Calculated properties

Q: What does r2SCAN+rVV10 give for Mn4CrS5 (I-4)?
A: The heat of formation is -0.98 eV per atom.

Q: What does r2SCAN meta-GGA give for Ca3EuO4 (P4/mmm)?
A: The heat of formation is -3.14 eV per atom.

Task: estimate the r2SCAN+rVV10 result for selenium monosulfide (SeS) (C2).
Answer: heat of formation 0.03 eV per atom

Q: What does r2SCAN+D4 give for Ag3SI (R3)?
A: The heat of formation is -0.17 eV per atom.

Task: estimate the r2SCAN meta-GGA result for Cs4Cu4S5 (Cmmm).
Answer: heat of formation -0.80 eV per atom

Task: estimate the PBE+U result for alpha-Sr2VO4 (I4/mmm).
Answer: heat of formation -2.93 eV per atom

Q: What does r2SCAN+U give for Ra2MnSiO6 (P2_1)?
A: The heat of formation is -2.85 eV per atom.

Q: What does r2SCAN meta-GGA give for SmCd3 (P6_3/mmc)?
A: The heat of formation is -0.35 eV per atom.